Simulation summary

compound & space group & functional & remark & calculated band gap [eV] \\
\hline
CaGe$_{2}$NbO$_{7}$ & #5 & HSE06 & - & 2.17 \\
CrTiO3(OH) & Pmc21 & HSE06 & - & 3.52 \\
CsLuAgSe3 & Cmcm & HSE06 & - & 0.00 \\
Sr$_{2}$CeZnS$_{5}$ & #36 & HSE06 & - & 1.83 \\
Ho$_{2}$ZrS$_{5}$ & #62 & HSE06 & 4f levels left out & 2.04 \\
LiHgAs & #70 & HSE06 & - & 0.71 \\
MnAl$_{2}$H$_{5}$ & #107 & HSE06 & - & 1.18 \\
GdHI & #166 & r2SCAN+rVV10 & - & 0.00 \\
AgPuO3 & Pnma & r2SCAN+U & - & 0.76 \\
C$_{15}$H$_{10}$Br$_{4}$N$_{2}$ & #2 & HSE06 & - & 3.33 \\
RbLiOsBr$_{6}$ & #149 & r2SCAN+rVV10 & - & 0.38 \\
AgMg$_{2}$AlTe$_{4}$ & #121 & HSE06 & - & 2.68 \\
Ni9SbAs2 & P4/mmm & r²SCAN & - & 0.00 \\
Nd$_{2}$Ta$_{2}$O$_{7}$Cl$_{2}$ & #12 & HSE06 & 4f levels left out & 4.68 \\
magnesium cobalt sulfide (MgCo$_{2}$S$_{4}$) & #227 & HSE06 & - & 1.93 \\
Fe$_{4}$Al$_{3}$Ge & #123 & r²SCAN & - & 0.00 \\